Calculated properties

Q: What does r²SCAN+rVV10 give for initially bare Si0.5Ge0.5(100), with buckled dimers (p(2×2)), after adsorbing 4.9 HF per nm² (1.23 nm² surface cell) (remark: a rebuilt layer, which a real surface needn't reach; from a provisional projection; one random arrangement of the alloy)?
A: The mean ICOHP of the intact back bonds to Ge, Si before the modification (surface Si bonded to 1 H of the added atoms) is -5.51 eV and the mean ICOHP of the intact back bonds to Ge, Si after the modification (surface Si bonded to 1 H of the added atoms) is -5.41 eV.